Computed values

Formula	Symmetry	System	Theory	Result
β-mercury sulfide	-	[001] axis strained uniaxially by +0.5%	optPBE-vdW	energy relative to the unstrained cell 0.037 meV/atom; uniaxial stress, positive in tension 0.086 GPa
AlAsO4	P3121	+1.5% biaxial strain in the (0001) plane	GGA-PBEsol	energy relative to the unstrained cell 1.138 meV/atom; mean in-plane stress, positive in tension 0.852 GPa
CsRbTeF6	P3	+1% biaxial strain in the (0001) plane, other dimensions held	r²SCAN	energy relative to the unstrained cell 0.698 meV/atom; mean in-plane stress, positive in tension 0.583 GPa
ordered Mg0.5Cd0.5S0.5Te0.5	R3m	biaxially strained by +1% in the (0001) plane	MS1	energy relative to the unstrained cell 1.360 meV/atom; mean in-plane stress, positive in tension 0.832 GPa
3R-tungsten diselenide	-	biaxially strained by +1% in the (0001) plane	DFT-LDA	energy relative to the unstrained cell 2.802 meV/atom; mean in-plane stress, positive in tension 2.339 GPa
ScInS2	R3m	biaxially strained by -1.2% in the (0001) plane	BLYP	energy relative to the unstrained cell 2.294 meV/atom; mean in-plane stress, positive in tension -1.232 GPa
RbLi2SbBr6	R-3	biaxially strained by +1.6% in the (0001) plane	MS2	energy relative to the unstrained cell 1.723 meV/atom; mean in-plane stress, positive in tension 0.508 GPa
CsLi2BiBr6	R-3	biaxially strained by -1% in the (10-10) plane	SevenNet-0 (machine-learned potential)	energy relative to the unstrained cell 0.419 meV/atom; mean in-plane stress, positive in tension -0.179 GPa
GaAl2PAs2	I-4m2	[001] axis strained uniaxially by -1%	PET-MAD-S 1.6 (machine-learned potential)	energy relative to the unstrained cell 0.515 meV/atom; uniaxial stress, positive in tension -0.738 GPa
GeBi2SeTe3	R3m	(11-20) biaxial strain, ε_∥ = +3.6%, ε_⊥ = 0	DFT-LDA	energy relative to the unstrained cell 21.06 meV/atom; mean in-plane stress, positive in tension 2.791 GPa
moganite (silica)	-	biaxially strained by -1.5% in the (100) plane	r2SCAN+rVV10	energy relative to the unstrained cell 1.325 meV/atom; mean in-plane stress, positive in tension -1.208 GPa
B2PSb	P-4m2	+1.12% shear strain between [110] and [001]	PET-MAD-S 1.6 (machine-learned potential)	energy relative to the unstrained cell 0.811 meV/atom; shear stress 1.529 GPa
Cd2HfSnO6	R3	biaxially strained by +3% in the (0001) plane	GGA-PBEsol	energy relative to the unstrained cell 21.68 meV/atom; mean in-plane stress, positive in tension 9.110 GPa
AlB2P2As	I-4m2	(001) biaxial strain, ε_∥ = +2%, ε_⊥ = 0	r²SCAN	energy relative to the unstrained cell 10.39 meV/atom; mean in-plane stress, positive in tension 5.368 GPa
cuprous oxide (Cu2O)	Pn-3m	[111] axis strained uniaxially by +2.25%	rigid-ion Morse (force field)	energy relative to the unstrained cell 1.077 meV/atom; uniaxial stress, positive in tension 1.187 GPa
KRhSe2	R3m	biaxially strained by +3% in the (0001) plane	r²SCAN	energy relative to the unstrained cell 16.40 meV/atom; mean in-plane stress, positive in tension 3.681 GPa